Compound & Theory & Remark & Result \\
\hline
monoclinic ZnV$_{2}$O$_{6}$(10$\bar{1}$)/hexagonal Mg$_{3}$BN$_{3}$(10$\bar{1}$2) stack & r2SCAN+rVV10 & - & work of separation 1.62 J/m^2 \\
orthorhombic SrHfO$_{3}$(001)/cubic InSb(110) stack & r2SCAN+rVV10 & - & work of separation 0.60 J/m^2; interfacial dipole energy -0.74 eV \\
W(110) on HfC(110) (rock salt structure) & r2SCAN+rVV10 & - & work of separation 4.75 J/m^2; W$_{adh}$ (upper limit 2 × metal surface energy) 4.75 J/m^2; contact angle θ 78 deg \\
cubic Au(110)/cubic Y$_{3}$Al$_{5}$O$_{12}$(110) stack & r2SCAN+rVV10 & this method failed a lab check: work of separation & work of separation 1.02 J/m^2 \\